First-principles data

| crystal | symmetry | theory | remark | enthalpy of mixing ΔH_mix from the Cm end members TaMo2Se6 and TaMo2S6 [meV atom⁻¹] |
|---|---|---|---|---|
| monoclinic TaMo2Se3S3 | Cm | MACE-MPA-0 (machine-learned potential) | doubtful: it includes the strain energy of another functional's geometry | -0.404 |